Calculated properties

| crystal | symmetry | case | theory | remark | surface energy [J/m^2] |
|---|---|---|---|---|---|
| Hf3CuC(110) | Cmcm | 12.6 Å film | r2SCAN+SOC | doubtful: it includes the strain energy of another functional's geometry | 2.45 |
| Rb2PdF3Br | Amm2 | (110) surface, 3.6 Å film | PBEsol | doubtful: the cells may differ in a second way, such as a distortion that only some of them made, so their differences needn't come from the stated change | 0.14 |
| BaZnO2(100) | Pnma | 9.0 Å film | HSE06 | - | 0.93 |
| ordered In0.2Ga0.4Al0.4N(110) | I4mm | 8.6 Å film | LDA | doubtful: it includes the strain energy of another functional's geometry | 0.89 |
| BiSeI(010) | Pnma | 8.5 Å film | PBEsol | - | 0.31 |
| CaHgO2(11-20) | P63/mmc | 8.9 Å film | HSE06 | - | 0.58 |
| CsCaSbCl6 | P312 | (11-20) surface, 10.5 Å film | optPBE-vdW | doubtful: it includes the strain energy of another functional's geometry | 0.28 |
| YCu4Al2(101) | I4/mmm | 4.0 Å film | vdW-DF3-opt2 | doubtful: it includes the strain energy of another functional's geometry | 1.67 |
| VMo4(001) | C2/m | 5.3 Å film | r2SCAN | - | 3.30 |
| NiIn3 | P42/mnm | (100) surface, 16.9 Å film | HSE06 | doubtful: it includes the strain energy of another functional's geometry | 0.71 |
| Pt2Ni3 | I4/mmm | (101) surface, 5.3 Å film | PBEsol | - | 2.34 |
| TiNb2Mo3(110) | P4/mmm | 4.5 Å film | BEEF-vdW | doubtful: it includes the strain energy of another functional's geometry | 2.54 |
| LaYSbO2(100) | I4mm | 9.8 Å film | PBEsol | - | 0.89 |
| Fe2Pd8Al(001) | C2/m | 5.8 Å film | PBEsol | - | 2.04 |
| layered hexagonal MgMoN2(11-20) | - | 4.3 Å film | LDA | doubtful: it includes the strain energy of another functional's geometry | 3.46 |
| Ta2Se3 | P21/m | (010) surface, 10.1 Å film | r2SCAN | - | 0.71 |
| Mg3RhCu2 | P-3m1 | (10-10) surface, 7.6 Å film | HSE06 | doubtful: it includes the strain energy of another functional's geometry | 1.22 |
| K2NiO2 | I4/mmm | (110) surface, 11.1 Å film | r2SCAN+rVV10 | - | 0.32 |
| Ta4CN(010) | C2/m | 9.3 Å film | HISS | doubtful: it includes the strain energy of another functional's geometry | 3.61 |
| Cs2MgI4 | I4/mmm | (100) surface, 5.8 Å film | HSE03 | doubtful: it includes the strain energy of another functional's geometry | 0.07 |
| PdNi5(11-20) | P-6m2 | 3.8 Å film | r2SCAN | - | 2.03 |
| Ru2PtGa3(101) | P4/mmm | 8.6 Å film | PBEsol | - | 2.22 |
| Pd2Ag7 | P-31m | (10-10) surface, 12.8 Å film | LDA | doubtful: it includes the strain energy of another functional's geometry | 1.74 |
| ZrSnS4(110) | Imma | 7.7 Å film | rSCAN | doubtful: it includes the strain energy of another functional's geometry | 0.42 |
| LaPt3Sb(100) | I4mm | 10.4 Å film | HSE06 | doubtful: it includes the strain energy of another functional's geometry | 1.04 |
| AgHg2AlS4(100) | I-42m | 5.8 Å film | HISS | doubtful: it includes the strain energy of another functional's geometry | 0.42 |
| LaRhGe | C2/m | (001) surface, 10.4 Å film | r2SCAN | - | 0.86 |
| LaRh2P2 | P4/nmm | (100) surface, 10.4 Å film | SevenNet-l3i5 (machine-learned potential) | - | 0.96 |
| CsSrBiBr6 | P312 | (11-20) surface, 7.6 Å film | HISS | doubtful: it includes the strain energy of another functional's geometry | 0.13 |
| Ni3Au2CuSn6 | P-31m | (10-10) surface, 6.1 Å film | SevenNet-l3i5 (machine-learned potential) | - | 0.76 |
| Cd2HgSe2Te | Imm2 | (100) surface, 11.0 Å film | mBEEF | doubtful: it includes the strain energy of another functional's geometry | 0.21 |
| CrRh2 | Cmcm | (010) surface, 6.8 Å film | HSE12s | doubtful: it includes the strain energy of another functional's geometry | 2.74 |